Relaxed structures from a DFT study of Cr on Ga's site in GaSb (F-43m)

They can include metastable forms and reference structures, such as a clean host or a free molecule. Learned potentials proposed many of the starting structures, and made any amorphous part.

A periodic cell (1 Cr, 107 Ga and 108 Sb atoms, charge -1, net moment 4 μB), relaxed in HSE06:
216
Lattice="0.0002 0 -18.3959 18.3976 0 -0.0002 0 -18.3979 0" pbc="T T T"
Ga 15.31 -15.381 -18.37
Ga 18.392 -12.27 -18.394
Ga 6.137 -6.131 -18.391
Ga 12.269 -6.108 -18.393
Ga 9.219 -3.021 -18.351
Ga 6.14 0.002 -18.393
Sb 1.533 -16.864 -16.864
Sb 7.67 -16.863 -16.86
Sb 4.598 -13.792 -16.863
Sb 10.735 -13.836 -16.874
Sb 16.857 -13.811 -16.872
Sb 1.527 -10.73 -16.864
Sb 7.674 -10.738 -16.864
Sb 13.793 -10.739 -16.868
Sb 4.602 -7.67 -16.862
Sb 10.736 -7.657 -16.866
Sb 16.856 -7.659 -16.864
Sb 1.536 -4.605 -16.862
Sb 7.667 -4.592 -16.865
Sb 13.791 -4.557 -16.87
Sb 4.6 -1.533 -16.863
Sb 16.867 -1.537 -16.86
Sb 13.824 -16.945 -16.836
Sb 10.695 -1.482 -16.781
Ga 12.291 -15.38 -15.352
Ga 15.369 -18.394 -15.292
Ga -0.001 -15.332 -15.33
Ga 6.135 -15.334 -15.336
Ga 3.064 -12.262 -15.331
Ga 9.214 -12.287 -15.343
Ga 15.326 -12.278 -15.335
Ga 6.14 -9.204 -15.331
Ga 12.266 -9.199 -15.335
Ga 18.388 -9.198 -15.333
Ga 3.066 -6.14 -15.329
Ga 9.201 -6.126 -15.329
Ga 15.316 -6.109 -15.345
Ga 0.003 -3.067 -15.334
Ga 6.128 -3.07 -15.326
Ga 12.227 -3.048 -15.321
Ga 3.067 0 -15.329
Ga 9.144 -0.015 -15.274
Sb 4.598 -16.862 -13.796
Sb 10.723 -16.867 -13.794
Sb 16.893 -16.864 -13.769
Sb 1.532 -13.794 -13.799
Sb 7.668 -13.8 -13.799
Sb 13.789 -13.811 -13.805
Sb 4.6 -10.731 -13.799
Sb 10.733 -10.738 -13.806
Sb 16.858 -10.738 -13.804
Sb 1.528 -7.67 -13.799
Sb 7.668 -7.666 -13.799
Sb 13.797 -7.659 -13.805
Sb 4.596 -4.606 -13.796
Sb 10.734 -4.609 -13.782
Sb 16.862 -4.597 -13.8
Sb 1.536 -1.535 -13.796
Sb 7.623 -1.541 -13.755
Sb 13.801 -1.537 -13.794
Ga 3.065 -15.329 -12.267
Ga 9.204 -15.331 -12.261
Ga 15.331 -15.332 -12.265
Ga 6.136 -12.266 -12.268
Ga 12.267 -12.27 -12.269
Ga 18.395 -12.264 -12.267
Ga 3.066 -9.2 -12.265
Ga 9.202 -9.203 -12.27
Ga 15.328 -9.198 -12.274
Ga 6.135 -6.135 -12.264
Ga 12.263 -6.141 -12.256
Ga 18.394 -6.133 -12.268
Ga 3.067 -3.07 -12.263
Ga 9.197 -3.071 -12.258
Ga 15.328 -3.067 -12.261
Ga 12.266 -0.002 -12.268
Ga 6.11 -18.395 -12.239
Ga 0.016 -0.003 -12.248
Sb 1.539 -16.861 -10.725
Sb 7.664 -16.862 -10.728
Sb 13.797 -16.864 -10.731
Sb 4.599 -13.796 -10.734
Sb 10.731 -13.793 -10.728
Sb 16.862 -13.794 -10.732
Sb 1.532 -10.732 -10.732
Sb 7.665 -10.73 -10.734
Sb 13.797 -10.73 -10.737
Sb 4.599 -7.666 -10.731
Sb 10.731 -7.673 -10.729
Sb 16.863 -7.67 -10.736
Sb 1.531 -4.603 -10.733
Sb 7.665 -4.604 -10.726
Sb 13.799 -4.605 -10.728
Sb 4.589 -1.538 -10.719
Sb 10.732 -1.534 -10.73
Sb 16.866 -1.535 -10.728
Ga 6.133 -15.327 -9.199
Ga 12.266 -15.33 -9.197
Ga 18.395 -15.329 -9.199
Ga 3.066 -12.266 -9.198
Ga 9.2 -12.258 -9.197
Ga 15.33 -12.262 -9.2
Ga -0.001 -9.2 -9.198
Ga 6.134 -9.198 -9.197
Ga 12.265 -9.2 -9.199
Ga 3.067 -6.132 -9.197
Ga 9.201 -6.137 -9.195
Ga 15.332 -6.14 -9.198
Ga 0.001 -3.07 -9.197
Ga 6.136 -3.068 -9.193
Ga 12.266 -3.068 -9.196
Ga 3.065 0.002 -9.199
Ga 9.2 0.001 -9.196
Ga 15.332 0 -9.197
Sb 4.589 -16.859 -7.675
Sb 10.733 -16.863 -7.664
Sb 16.865 -16.862 -7.666
Sb 1.53 -13.796 -7.665
Sb 7.664 -13.791 -7.669
Sb 13.798 -13.793 -7.667
Sb 4.599 -10.731 -7.666
Sb 10.731 -10.722 -7.665
Sb 16.863 -10.731 -7.664
Sb 1.533 -7.666 -7.666
Sb 7.666 -7.666 -7.661
Sb 13.799 -7.67 -7.662
Sb 4.602 -4.601 -7.662
Sb 10.733 -4.601 -7.663
Sb 16.865 -4.607 -7.669
Sb 1.546 -1.538 -7.675
Sb 7.667 -1.533 -7.663
Sb 13.798 -1.533 -7.665
Ga 0.025 -18.395 -6.155
Ga 6.114 0.001 -6.15
Ga 3.066 -15.327 -6.132
Ga 9.196 -15.326 -6.136
Ga 15.325 -15.334 -6.13
Ga 6.135 -12.261 -6.13
Ga 12.262 -12.257 -6.138
Ga 18.393 -12.266 -6.129
Ga 3.067 -9.198 -6.131
Ga 9.203 -9.191 -6.122
Ga 15.33 -9.204 -6.124
Ga 0 -6.135 -6.129
Ga 6.139 -6.13 -6.126
Ga 12.27 -6.132 -6.128
Ga 3.071 -3.068 -6.128
Ga 9.21 -3.06 -6.124
Ga 15.336 -3.07 -6.137
Ga 12.268 0.002 -6.125
Sb 1.536 -16.862 -4.6
Sb 7.631 -16.855 -4.634
Sb 13.801 -16.863 -4.595
Sb 4.595 -13.791 -4.601
Sb 10.733 -13.787 -4.614
Sb 16.862 -13.8 -4.597
Sb 1.53 -10.73 -4.6
Sb 7.668 -10.728 -4.596
Sb 13.797 -10.738 -4.591
Sb 4.603 -7.666 -4.599
Sb 10.734 -7.655 -4.588
Sb 16.862 -7.666 -4.597
Sb 1.538 -4.604 -4.6
Sb 7.671 -4.593 -4.594
Sb 13.797 -4.593 -4.598
Sb 4.602 -1.533 -4.598
Sb 10.731 -1.524 -4.589
Sb 16.907 -1.541 -4.642
Ga 9.162 -18.367 -3.103
Ga 0.003 -15.331 -3.061
Ga 6.128 -15.326 -3.069
Ga 12.221 -15.35 -3.071
Ga 3.067 -12.258 -3.065
Ga 9.199 -12.27 -3.066
Ga 15.318 -12.287 -3.051
Ga 6.142 -9.191 -3.062
Ga 12.266 -9.199 -3.059
Ga 18.392 -9.203 -3.063
Ga 3.07 -6.137 -3.064
Ga 15.333 -6.126 -3.064
Ga 0.006 -3.071 -3.068
Ga 6.14 -3.06 -3.055
Ga 3.068 0.001 -3.065
Ga 15.387 -0.015 -3.121
Ga 9.218 -6.103 -3.047
Ga 12.31 -3.022 -3.047
Sb 10.687 -16.878 -1.578
Sb 13.88 -1.483 -1.571
Sb 4.601 -16.863 -1.532
Sb 16.867 -16.867 -1.542
Sb 1.536 -13.793 -1.534
Sb 7.65 -13.787 -1.532
Sb 13.787 -13.836 -1.53
Sb 4.599 -10.722 -1.534
Sb 10.735 -10.739 -1.53
Sb 16.856 -10.738 -1.533
Sb 1.535 -7.673 -1.534
Sb 7.677 -7.655 -1.531
Sb 13.795 -7.657 -1.529
Sb 4.601 -4.601 -1.532
Sb 10.746 -4.552 -1.519
Sb 16.88 -4.61 -1.531
Sb 1.534 -1.534 -1.533
Sb 7.675 -1.524 -1.533
Ga 3.068 -15.33 0.001
Ga 9.194 -15.35 -0.044
Ga 6.127 -12.257 -0.003
Ga 12.265 -12.29 0
Ga 3.066 -9.2 0
Ga 9.206 -9.199 0.001
Ga 15.326 -9.199 0
Ga 0.008 -6.141 -0.002
Ga 3.068 -3.068 0.001
Ga 15.34 -3.048 -0.038
Cr 12.246 -0.031 -0.019
Ga 18.394 -0.002 0

The perfect supercell (108 Ga and 108 Sb atoms), relaxed in HSE06:
216
Lattice="0.0002 0 -18.3959 18.3976 0 -0.0002 0 -18.3979 0" pbc="T T T"
Sb 1.533 -16.864 -16.863
Sb 7.665 -16.864 -16.864
Sb 13.798 -16.864 -16.864
Sb 4.599 -13.798 -16.863
Sb 10.732 -13.798 -16.864
Sb 16.864 -13.798 -16.864
Sb 1.533 -10.732 -16.863
Sb 7.665 -10.732 -16.864
Sb 13.798 -10.732 -16.864
Sb 4.599 -7.665 -16.863
Sb 10.732 -7.665 -16.864
Sb 16.864 -7.665 -16.864
Sb 1.533 -4.599 -16.863
Sb 7.665 -4.599 -16.864
Sb 13.798 -4.599 -16.864
Sb 4.599 -1.533 -16.863
Sb 10.732 -1.533 -16.864
Sb 16.864 -1.533 -16.864
Ga 0.001 -15.332 -15.329
Ga 6.133 -15.332 -15.329
Ga 12.266 -15.332 -15.33
Ga 3.067 -12.266 -15.329
Ga 9.2 -12.266 -15.329
Ga 15.332 -12.266 -15.33
Ga 0.001 -9.2 -15.329
Ga 6.133 -9.2 -15.329
Ga 12.266 -9.2 -15.33
Ga 3.067 -6.133 -15.329
Ga 9.2 -6.133 -15.329
Ga 15.332 -6.133 -15.33
Ga 0.001 -3.067 -15.329
Ga 6.133 -3.067 -15.329
Ga 12.266 -3.067 -15.33
Ga 3.067 -0.001 -15.329
Ga 9.2 -0.001 -15.329
Ga 15.332 -0.001 -15.33
Sb 4.599 -16.864 -13.797
Sb 10.732 -16.864 -13.798
Sb 16.864 -16.864 -13.798
Sb 1.533 -13.798 -13.797
Sb 7.665 -13.798 -13.798
Sb 13.798 -13.798 -13.798
Sb 4.599 -10.732 -13.797
Sb 10.732 -10.732 -13.798
Sb 16.864 -10.732 -13.798
Sb 1.533 -7.665 -13.797
Sb 7.665 -7.665 -13.798
Sb 13.798 -7.665 -13.798
Sb 4.599 -4.599 -13.797
Sb 10.732 -4.599 -13.798
Sb 16.864 -4.599 -13.798
Sb 1.533 -1.533 -13.797
Sb 7.665 -1.533 -13.798
Sb 13.798 -1.533 -13.798
Ga 3.067 -15.332 -12.263
Ga 9.199 -15.332 -12.264
Ga 15.332 -15.332 -12.264
Ga 0.001 -12.266 -12.263
Ga 6.133 -12.266 -12.263
Ga 12.266 -12.266 -12.264
Ga 3.067 -9.2 -12.263
Ga 9.199 -9.2 -12.264
Ga 15.332 -9.2 -12.264
Ga 0.001 -6.133 -12.263
Ga 6.133 -6.133 -12.263
Ga 12.266 -6.133 -12.264
Ga 3.067 -3.067 -12.263
Ga 9.199 -3.067 -12.264
Ga 15.332 -3.067 -12.264
Ga 0.001 -0.001 -12.263
Ga 6.133 -0.001 -12.263
Ga 12.266 -0.001 -12.264
Sb 1.533 -16.864 -10.731
Sb 7.665 -16.864 -10.732
Sb 13.798 -16.864 -10.732
Sb 4.599 -13.798 -10.732
Sb 10.732 -13.798 -10.732
Sb 16.864 -13.798 -10.732
Sb 1.533 -10.732 -10.731
Sb 7.665 -10.732 -10.732
Sb 13.798 -10.732 -10.732
Sb 4.599 -7.665 -10.732
Sb 10.732 -7.665 -10.732
Sb 16.864 -7.665 -10.732
Sb 1.533 -4.599 -10.731
Sb 7.665 -4.599 -10.732
Sb 13.798 -4.599 -10.732
Sb 4.599 -1.533 -10.732
Sb 10.732 -1.533 -10.732
Sb 16.864 -1.533 -10.732
Ga 0.001 -15.332 -9.197
Ga 6.133 -15.332 -9.197
Ga 12.266 -15.332 -9.198
Ga 3.067 -12.266 -9.197
Ga 9.199 -12.266 -9.198
Ga 15.332 -12.266 -9.198
Ga 0.001 -9.2 -9.197
Ga 6.133 -9.2 -9.197
Ga 12.266 -9.2 -9.198
Ga 3.067 -6.133 -9.197
Ga 9.199 -6.133 -9.198
Ga 15.332 -6.133 -9.198
Ga 0.001 -3.067 -9.197
Ga 6.133 -3.067 -9.197
Ga 12.266 -3.067 -9.198
Ga 3.067 -0.001 -9.197
Ga 9.199 -0.001 -9.198
Ga 15.332 -0.001 -9.198
Sb 4.599 -16.864 -7.666
Sb 10.732 -16.864 -7.666
Sb 16.864 -16.864 -7.666
Sb 1.533 -13.798 -7.665
Sb 7.665 -13.798 -7.666
Sb 13.798 -13.798 -7.666
Sb 4.599 -10.732 -7.666
Sb 10.732 -10.732 -7.666
Sb 16.864 -10.732 -7.666
Sb 1.533 -7.665 -7.665
Sb 7.665 -7.665 -7.666
Sb 13.798 -7.665 -7.666
Sb 4.599 -4.599 -7.666
Sb 10.732 -4.599 -7.666
Sb 16.864 -4.599 -7.666
Sb 1.533 -1.533 -7.665
Sb 7.665 -1.533 -7.666
Sb 13.798 -1.533 -7.666
Ga 3.067 -15.332 -6.131
Ga 9.199 -15.332 -6.132
Ga 15.332 -15.332 -6.132
Ga 0.001 -12.266 -6.131
Ga 6.133 -12.266 -6.132
Ga 12.266 -12.266 -6.132
Ga 3.067 -9.2 -6.131
Ga 9.199 -9.2 -6.132
Ga 15.332 -9.2 -6.132
Ga 0.001 -6.133 -6.131
Ga 6.133 -6.133 -6.132
Ga 12.266 -6.133 -6.132
Ga 3.067 -3.067 -6.131
Ga 9.199 -3.067 -6.132
Ga 15.332 -3.067 -6.132
Ga 0.001 -0.001 -6.131
Ga 6.133 -0.001 -6.132
Ga 12.266 -0.001 -6.132
Sb 1.533 -16.864 -4.6
Sb 7.665 -16.864 -4.6
Sb 13.798 -16.864 -4.6
Sb 4.599 -13.798 -4.6
Sb 10.731 -13.798 -4.6
Sb 16.864 -13.798 -4.6
Sb 1.533 -10.732 -4.6
Sb 7.665 -10.732 -4.6
Sb 13.798 -10.732 -4.6
Sb 4.599 -7.665 -4.6
Sb 10.731 -7.665 -4.6
Sb 16.864 -7.665 -4.6
Sb 1.533 -4.599 -4.6
Sb 7.665 -4.599 -4.6
Sb 13.798 -4.599 -4.6
Sb 4.599 -1.533 -4.6
Sb 10.731 -1.533 -4.6
Sb 16.864 -1.533 -4.6
Ga 0.001 -15.332 -3.065
Ga 6.133 -15.332 -3.066
Ga 12.266 -15.332 -3.066
Ga 3.067 -12.266 -3.065
Ga 9.199 -12.266 -3.066
Ga 15.332 -12.266 -3.066
Ga 0.001 -9.2 -3.065
Ga 6.133 -9.2 -3.066
Ga 12.266 -9.2 -3.066
Ga 3.067 -6.133 -3.065
Ga 9.199 -6.133 -3.066
Ga 15.332 -6.133 -3.066
Ga 0.001 -3.067 -3.065
Ga 6.133 -3.067 -3.066
Ga 12.266 -3.067 -3.066
Ga 3.067 -0.001 -3.065
Ga 9.199 -0.001 -3.066
Ga 15.332 -0.001 -3.066
Sb 4.599 -16.864 -1.534
Sb 10.731 -16.864 -1.534
Sb 16.864 -16.864 -1.534
Sb 1.533 -13.798 -1.534
Sb 7.665 -13.798 -1.534
Sb 13.798 -13.798 -1.534
Sb 4.599 -10.732 -1.534
Sb 10.731 -10.732 -1.534
Sb 16.864 -10.732 -1.534
Sb 1.533 -7.665 -1.534
Sb 7.665 -7.665 -1.534
Sb 13.798 -7.665 -1.534
Sb 4.599 -4.599 -1.534
Sb 10.731 -4.599 -1.534
Sb 16.864 -4.599 -1.534
Sb 1.533 -1.533 -1.534
Sb 7.665 -1.533 -1.534
Sb 13.798 -1.533 -1.534
Ga 3.067 -15.332 0
Ga 9.199 -15.332 0
Ga 15.332 -15.332 0
Ga 0.001 -12.266 0.001
Ga 6.133 -12.266 0
Ga 12.266 -12.266 0
Ga 3.067 -9.2 0
Ga 9.199 -9.2 0
Ga 15.332 -9.2 0
Ga 0.001 -6.133 0.001
Ga 6.133 -6.133 0
Ga 12.266 -6.133 0
Ga 3.067 -3.067 0
Ga 9.199 -3.067 0
Ga 15.332 -3.067 0
Ga 0.001 -0.001 0.001
Ga 6.133 -0.001 0
Ga 12.266 -0.001 0

A periodic cell (1 Cr, 107 Ga and 108 Sb atoms, net moment 3 μB), relaxed in HSE06:
216
Lattice="0.0002 0 -18.3959 18.3976 0 -0.0002 0 -18.3979 0" pbc="T T T"
Ga 15.338 -9.209 -18.39
Ga 12.273 -6.163 -18.367
Ga 0.009 -6.138 -18.39
Ga 15.355 -3.073 -18.373
Sb 1.532 -16.866 -16.866
Sb 7.668 -16.867 -16.867
Sb 13.797 -16.872 -16.871
Sb 4.599 -13.799 -16.866
Sb 10.732 -13.801 -16.866
Sb 16.864 -13.803 -16.863
Sb 1.535 -10.734 -16.863
Sb 7.666 -10.731 -16.865
Sb 13.801 -10.738 -16.859
Sb 4.604 -7.665 -16.863
Sb 16.868 -7.669 -16.86
Sb 1.539 -4.602 -16.859
Sb 7.674 -4.598 -16.872
Sb 13.808 -4.61 -16.854
Sb 4.603 -1.533 -16.867
Sb 10.736 -1.537 -16.864
Sb 10.734 -7.686 -16.843
Sb 16.881 -1.536 -16.847
Ga 0 -15.335 -15.33
Ga 6.133 -15.332 -15.335
Ga 12.262 -15.337 -15.333
Ga 3.068 -12.267 -15.331
Ga 9.2 -12.265 -15.333
Ga 15.333 -12.271 -15.328
Ga 0.003 -9.202 -15.327
Ga 6.136 -9.199 -15.33
Ga 12.271 -9.211 -15.318
Ga 3.072 -6.134 -15.328
Ga 9.203 -6.132 -15.331
Ga 15.338 -6.139 -15.321
Ga 0.01 -3.072 -15.32
Ga 6.138 -3.064 -15.334
Ga 12.271 -3.072 -15.332
Ga 3.066 -0.001 -15.333
Ga 9.2 -0.002 -15.332
Ga 15.33 -0.005 -15.332
Sb 4.597 -16.863 -13.803
Sb 10.732 -16.866 -13.798
Sb 16.862 -16.866 -13.799
Sb 1.532 -13.798 -13.799
Sb 7.664 -13.796 -13.802
Sb 13.798 -13.802 -13.798
Sb 4.599 -10.731 -13.799
Sb 10.731 -10.735 -13.794
Sb 16.865 -10.734 -13.796
Sb 1.535 -7.666 -13.796
Sb 7.666 -7.663 -13.798
Sb 13.801 -7.669 -13.792
Sb 4.603 -4.599 -13.798
Sb 10.734 -4.599 -13.796
Sb 16.868 -4.602 -13.792
Sb 1.535 -1.532 -13.795
Sb 7.667 -1.533 -13.798
Sb 13.798 -1.535 -13.796
Ga 6.129 -18.396 -12.27
Ga 3.065 -15.332 -12.266
Ga 9.197 -15.329 -12.27
Ga 15.33 -15.336 -12.262
Ga 0 -12.267 -12.263
Ga 6.132 -12.264 -12.266
Ga 12.264 -12.263 -12.267
Ga 3.068 -9.198 -12.263
Ga 9.2 -9.196 -12.264
Ga 15.333 -9.201 -12.259
Ga 0.002 -6.134 -12.259
Ga 6.136 -6.131 -12.262
Ga 12.267 -6.133 -12.262
Ga 3.064 -3.065 -12.266
Ga 9.201 -3.066 -12.263
Ga 15.332 -3.068 -12.262
Ga 12.265 -0.002 -12.263
Ga 18.395 -0.001 -12.264
Sb 1.528 -16.863 -10.734
Sb 7.659 -16.859 -10.741
Sb 13.796 -16.866 -10.729
Sb 4.596 -13.795 -10.734
Sb 10.727 -13.788 -10.742
Sb 16.861 -13.799 -10.732
Sb 1.532 -10.731 -10.731
Sb 7.663 -10.727 -10.734
Sb 13.798 -10.731 -10.728
Sb 4.599 -7.663 -10.731
Sb 10.732 -7.662 -10.728
Sb 16.864 -7.665 -10.727
Sb 1.532 -4.599 -10.727
Sb 7.666 -4.597 -10.729
Sb 13.796 -4.597 -10.729
Sb 4.589 -1.529 -10.741
Sb 10.73 -1.532 -10.73
Sb 16.861 -1.533 -10.729
Ga 3.06 -18.396 -9.202
Ga 9.191 -18.39 -9.208
Ga 6.13 -15.329 -9.201
Ga 12.263 -15.314 -9.215
Ga 18.393 -15.332 -9.198
Ga 3.065 -12.264 -9.198
Ga 9.197 -12.26 -9.202
Ga 15.33 -12.267 -9.195
Ga 0 -9.199 -9.195
Ga 6.133 -9.194 -9.197
Ga 12.262 -9.196 -9.193
Ga 3.068 -6.131 -9.194
Ga 9.204 -6.126 -9.19
Ga 15.329 -6.13 -9.195
Ga 6.117 -3.063 -9.213
Ga 12.264 -3.065 -9.193
Ga 18.394 -3.064 -9.193
Ga 15.326 -0.005 -9.191
Sb 4.59 -16.859 -7.672
Sb 16.861 -16.867 -7.663
Sb 10.718 -16.832 -7.698
Sb 1.528 -13.796 -7.667
Sb 7.659 -13.788 -7.672
Sb 13.796 -13.8 -7.665
Sb 4.597 -10.726 -7.667
Sb 10.732 -10.732 -7.664
Sb 16.862 -10.731 -7.665
Sb 1.532 -7.663 -7.664
Sb 7.668 -7.662 -7.663
Sb 13.797 -7.659 -7.658
Sb 4.602 -4.597 -7.664
Sb 10.728 -4.586 -7.652
Sb 16.856 -4.598 -7.657
Sb 1.532 -1.533 -7.664
Sb 7.637 -1.52 -7.694
Sb 13.785 -1.529 -7.652
Ga 12.227 -18.365 -6.164
Ga 9.173 -3.027 -6.158
Ga 6.123 -18.39 -6.14
Ga 3.06 -15.329 -6.134
Ga 9.191 -15.321 -6.14
Ga 15.326 -15.338 -6.128
Ga 6.129 -12.26 -6.134
Ga 12.265 -12.267 -6.131
Ga 18.395 -12.265 -6.131
Ga 3.067 -9.195 -6.131
Ga 9.2 -9.198 -6.131
Ga 15.331 -9.198 -6.128
Ga -0.002 -6.132 -6.127
Ga 6.141 -6.126 -6.127
Ga 12.267 -6.117 -6.114
Ga 3.068 -3.066 -6.13
Ga 15.312 -3.069 -6.112
Ga 18.396 -0.002 -6.131
Sb 1.532 -16.866 -4.599
Sb 13.785 -16.876 -4.604
Sb 7.634 -16.833 -4.612
Sb 4.589 -13.788 -4.604
Sb 10.73 -13.799 -4.601
Sb 16.861 -13.801 -4.6
Sb 1.536 -10.734 -4.6
Sb 7.666 -10.732 -4.599
Sb 13.798 -10.733 -4.598
Sb 4.603 -7.662 -4.599
Sb 10.735 -7.666 -4.596
Sb 16.883 -7.685 -4.597
Sb 1.534 -4.599 -4.597
Sb 7.68 -4.586 -4.602
Sb 4.601 -1.532 -4.601
Sb 10.685 -1.477 -4.649
Sb 16.863 -1.537 -4.596
Sb 13.821 -4.626 -4.548
Ga 9.17 -18.367 -3.104
Ga 6.116 -15.315 -3.069
Ga 12.264 -15.336 -3.068
Ga 18.394 -15.337 -3.069
Ga 3.064 -12.263 -3.067
Ga 9.2 -12.267 -3.066
Ga 15.332 -12.267 -3.064
Ga 0.011 -9.21 -3.06
Ga 6.137 -9.196 -3.069
Ga 12.271 -9.198 -3.06
Ga 15.358 -6.161 -3.059
Ga 3.068 -6.133 -3.064
Ga 9.217 -6.117 -3.063
Ga -0.002 -3.072 -3.06
Ga 6.138 -3.065 -3.067
Cr 12.22 -3.027 -3.109
Ga 3.068 -0.002 -3.066
Ga 15.314 -0.017 -3.065
Sb 4.602 -16.866 -1.535
Sb 10.727 -16.876 -1.546
Sb 16.856 -16.872 -1.535
Sb 1.533 -13.803 -1.533
Sb 7.666 -13.8 -1.535
Sb 13.796 -13.8 -1.536
Sb 4.603 -10.731 -1.533
Sb 10.733 -10.733 -1.533
Sb 16.869 -10.738 -1.531
Sb 1.539 -7.669 -1.531
Sb 7.673 -7.659 -1.534
Sb 13.808 -7.676 -1.523
Sb 4.601 -4.597 -1.536
Sb 10.785 -4.628 -1.508
Sb 16.872 -4.61 -1.524
Sb 13.819 -1.581 -1.512
Sb 1.534 -1.535 -1.534
Sb 7.68 -1.529 -1.547
Ga 3.068 -15.336 -0.002
Ga 9.203 -15.338 -0.006
Ga 15.329 -15.334 -0.003
Ga 0.003 -12.271 0.002
Ga 6.136 -12.267 -0.001
Ga 12.267 -12.267 0.001
Ga 3.071 -9.201 0.002
Ga 9.203 -9.198 -0.001
Ga 6.136 -6.13 -0.003
Ga 3.068 -3.068 0.001
Ga 9.219 -3.07 -0.019
Ga -0.002 -0.005 -0.001
Ga 6.141 -0.005 -0.006
Ga 12.266 -0.017 -0.017
